Q: What does TASK give for a regular near-interface Si-Si bond in SiO2/Si(001) after H addition (model 3) (1.6 Å on the silicon side of interface no. 1) (remark: one site in one model; the passivant doesn't stay bonded at the defect; the defect moves or rebonds away from this site; the same calculation in HSE06 missed its lab check)?
A: The 0/-1 CTL with respect to the VBM of Si is 0.80 eV.

Task: estimate the TASK result for a Si dangling bond (backed by three Si, a model of the Pb1 centre) near the interface of Si4O5N2 on (001) silicon (1.1 Å on the silicon side of interface no. 2) (remark: one site in one model; the same calculation in HSE06 failed its lab check).
Answer: 0/-1 CTL with respect to the VBM of Si 0.98 eV

Q: What does DFT-r2SCAN give for an O vacancy near the interfaces of HfO2 over SiO2 on Si(110) (0.6 Å into the amorphous SiO2 from interface 2, the first interface of SiO2 with HfO2, at a site bonded to 2 Hf + 1 Si) (remark: one site in one model; not converged with the cell's size; the same calculation in HSE06 missed its lab check)?
A: The +2/0 CTL with respect to the VBM of Si is 0.68 eV.

Q: What does HISS give for an N dangling bond (backed by two Si) near the interface of Si3N4 on Si(001) (0.1 Å into the amorphous Si3N4 from interface 2) (remark: one site in one model; the glass itself may hold the carrier; the same calculation in HSE06 missed its lab check)?
A: The 0/-1 CTL with respect to the VBM of Si is 0.11 eV.

Task: estimate the DFT-r2SCAN result for an O vacancy near the interface of HfO2 on Si(001) (0.3 Å into the amorphous HfO2 from interface 1, the upper (001) face of Si against HfO2) (remark: one site in one model; one charge is only metastable; the defect moves or rebonds away from this site; a nearby site is lower; the same calculation in HSE06 missed its lab check).
Answer: +1/0 CTL with respect to the VBM of Si -0.45 eV